Computed values

We ran TPSS on rhombohedral NbTaCN in R-3m and found that its density of states N(E) averaged over approximately E_F ± 0.2 eV is 0.275 states/eV per atom.

When L12 Pd3Ti in Pm-3m (under biaxial strain of -1.2% in the (111) plane) is calculated with r²SCAN, the wavenumber of the lowest-lying optical phonon at the Brillouin zone centre (negative if imaginary) is 137.3 cm⁻¹.

We ran PET-OMat-S (machine-learned potential) on monoclinic Zn2Pd8P in C2/m and found that its isotropic shear modulus μ (Hill approximation) is 31.58 GPa, its VRH Young's modulus is 88.31 GPa, its ν (Hill average) is 0.398, its longitudinal wave velocity of the polycrystalline aggregate is 4.296 km s⁻¹, its polycrystalline transverse sound velocity is 1.766 km s⁻¹ and its θ_D from the mean sound velocity is 240.7 K.

When tetragonal MoNb4Hf4 in I4/mmm (same cell size and shape as Ta4Nb4Mo) is calculated with PBEsol+DMFT, the computed energy gap is 0.0 eV.

We ran r²SCAN on monoclinic PbTl2HgBr4 in C2/m and found that its shortest bond length from Hg to its first coordination sphere is 3.498 Å and its distance from mercury to the furthest atom in its first coordination sphere is 3.843 Å.

We ran TM on orthorhombic YGeNO2 in Imma and found that its formation energy per atom is -2.0 eV/atom.

When orthorhombic Al5Pt3 in Cmmm is calculated with GGA-PBEsol, the K_0 is 167 GPa.

We ran GGA-PBEsol on ψ-In2Au3 and found that its formation energy per atom is -0.2 eV/atom.